{"compound": "Ni5RuWTa", "space_group": "#38", "method": "r²SCAN+rVV10", "formation energy from the elements [eV atom⁻¹]": -0.19}
{"compound": "Re3TaTi", "space_group": "#42", "system": "-1.2% biaxial strain in the (001) plane", "method": "r2SCAN", "maximum first-shell bond length around tantalum [Å]": 2.747, "strain along the (001) plane normal [%]": 1.060}